Calculated properties

Task: estimate the optB86b-vdW on r²SCAN geometries result for Ca migration by the vacancy mechanism in HfB2 [P6/mmm] (on Hf's site, paired with a vacancy of Hf) (remark: not checked against measurements; activation energies built on it missed their lab check).
Answer: migration barrier within the (001) plane 6.15 eV, upper-bound activation energy for migration in three dimensions 8.84 eV and maximum saddle-point energy of the dopant-moving jumps, with the lowest dopant–vacancy pair as zero 3.94 eV

Q: What does DFT (PBEsol) give for diffusion of the interstitial H in bulk RuAl (remark: the same calculation in r2SCAN missed its lab check)?
A: The migration barrier E$_m$ is 0.19 eV.

Q: What does DFT (PBEsol) give for Mo interstitial migration in argutite (GeO$_2$) (path: the lowest for long-range travel along one line, charge +2) (remark: not checked against measurements)?
A: The diffusion barrier is 1.84 eV.

Q: What does PBEsol on r²SCAN geometries give for vacancy-mediated migration of Rh in trigonal V$_2$N [P$\bar{3}$1m, no. 162] (V-site substitutional–vacancy pair, vacancy also on the V site) (remark: not checked against measurements; activation energies built on it missed their lab check)?
A: The migration barrier within the (001) plane is 2.83 eV, the upper-bound activation energy for migration in three dimensions is 2.91 eV and the maximum saddle-point energy of the dopant-moving jumps, with the lowest dopant–vacancy pair as zero is 2.03 eV.

Task: estimate the DFT (PBEsol) result for diffusion of the Co self-interstitial along the coincidence interface of Si-terminated CoSi2(111) with bcc Ta(110) (5:8 coincidence cell, rotation angle 24.7°, Ta strained by 0.5% and -1.5%) (remark: the same calculation in r2SCAN missed its lab check; an idealized interface).
Answer: barrier height for diffusive migration along [$\bar{1}$01] 2.40 eV, barrier height for diffusive migration along [1$\bar{2}$1] 2.40 eV, excess migration barrier over bulk for the easiest direction -0.18 eV and migration barrier in the easiest direction minus the bulk's, plus the segregation energy -0.04 eV

Task: estimate the PBEsol on r²SCAN geometries result for vacancy-mediated migration of Ga in tetragonal WSi$_2$ [I4/mmm, no. 139] (substituting for Si, as a complex with a vacant Si site) (remark: not checked against measurements; activation energies built on it missed their lab check).
Answer: migration barrier within the (001) plane 0.69 eV, upper-bound activation energy for migration in three dimensions 1.35 eV and maximum saddle-point energy of the dopant-moving jumps, with the lowest dopant–vacancy pair as zero 0.44 eV

Q: What does RPBE on r²SCAN geometries give for Sn interstitial migration in orthorhombic TiSi [Pnma, no. 62] (a > c > b) (remark: not checked against measurements)?
A: The energy barrier for migration parallel to [100] is 2.18 eV, the E$_m$ (3D) is 2.84 eV, the solution energy at the highest saddle point, relative to bulk Sn is 7.67 eV, the energy cost of the true interstitial over the most stable form, where it replaces a host atom on its site is 2.36 eV and the E$_m$ for the direct interstitial mechanism, solute never residing on a host site is 0.59 eV.

Q: What does PBEsol on r²SCAN geometries give for Re interstitial migration in tetragonal Mo$_2$N [I4$_1$/amd, no. 141] (remark: not checked against measurements; the host's order may not be its lowest; the perfect host can distort, which makes this less sure; a lower, disordered structure isn't counted)?
A: The E$_m$ (3D) is 0.48 eV and the solution energy at the highest saddle point, relative to bulk Re is 7.55 eV.

Q: What does optB86b-vdW on r²SCAN geometries give for Cr migration by the vacancy mechanism in NiAl [Pm-3m] (on Al's site, paired with a vacancy of Al) (remark: not checked against measurements; activation energies built on it missed their lab check)?
A: The E$_m$ (3D) is 2.18 eV and the maximum saddle-point energy of the dopant-moving jumps, with the lowest dopant–vacancy pair as zero is 2.18 eV.

Q: What does DFT (PBEsol) give for diffusion of the O interstitial or interstitialcy along the (0001) twin boundary in WC-type TaN (remark: not checked against measurements)?
A: The barrier height for diffusive migration along [11$\bar{2}$0] is 4.10 eV, the barrier height for diffusive migration along [$\bar{1}$100] is 4.10 eV, the excess migration barrier over bulk for the easiest direction is 0.50 eV and the migration barrier in the easiest direction minus the bulk's, plus the segregation energy is 0.62 eV.

Q: What does r2SCAN meta-GGA give for Ta interstitial migration in cubic CaF$_2$ (path: the lowest for long-range travel, charge +2) (remark: not checked against measurements)?
A: The diffusion barrier is 3.01 eV and the activation volume for migration (positive when the barrier increases with pressure) is 12.3 Å³.

Q: What does PBEsol on r²SCAN geometries give for vacancy-mediated migration of Fe in hexagonal Ti$_5$Si$_3$ [P6$_3$/mcm, no. 193] (substituting for Ti, as a complex with a vacant Ti site) (remark: not checked against measurements; a lower path may be missing; activation energies built on it missed their lab check)?
A: The energy barrier for migration parallel to [001] is 2.67 eV, the upper-bound activation energy for migration in three dimensions is 2.67 eV and the maximum saddle-point energy of the dopant-moving jumps, with the lowest dopant–vacancy pair as zero is 2.77 eV.

Q: What does DFT (PBEsol) give for diffusion of the interstitial Al along the Σ5 (210)[001] symmetric tilt grain boundary in rock-salt TiN (remark: not checked against measurements; a path might leave an antisite behind)?
A: The barrier height for diffusive migration along [1$\bar{2}$0] is 4.03 eV, the excess migration barrier over bulk for the easiest direction is -1.47 eV and the migration barrier in the easiest direction minus the bulk's, plus the segregation energy is -9.03 eV.

Task: estimate the r2SCAN meta-GGA result for vacancy-mediated migration of W in hexagonal Ti$_2$AlC [P6$_3$/mmc, no. 194] (starting from W_Al + V_Al, lowest-energy pair with W moved to the Ti site) (remark: not checked against measurements; activation energies built on it missed their lab check).
Answer: migration barrier within the (001) plane 1.33 eV and maximum saddle-point energy of the dopant-moving jumps, with the lowest dopant–vacancy pair as zero 1.33 eV

Q: What does RPBE on r²SCAN geometries give for vacancy-mediated migration of Os in cubic RhAl [Pm$\bar{3}$m, no. 221] (substituting for Rh, as a complex with a vacant Rh site) (remark: not checked against measurements; activation energies built on it missed their lab check)?
A: The E$_m$ (3D) is 4.23 eV and the maximum saddle-point energy of the dopant-moving jumps, with the lowest dopant–vacancy pair as zero is 4.23 eV.

Q: What does PBEsol on r²SCAN geometries give for K migration by the vacancy mechanism in MoN [Pnma] (on Mo's site, paired with a vacancy of Mo, axes b < c < a) (remark: not checked against measurements; the perfect host can distort, which makes this less sure; a structure wasn't relaxed in its final electronic state; activation energies built on it missed their lab check)?
A: The energy barrier for migration parallel to [010] is 3.16 eV, the upper bound on the migration barrier within the (100) plane is 3.37 eV, the upper-bound activation energy for migration in three dimensions is 3.80 eV and the maximum saddle-point energy of the dopant-moving jumps, with the lowest dopant–vacancy pair as zero is 0.13 eV.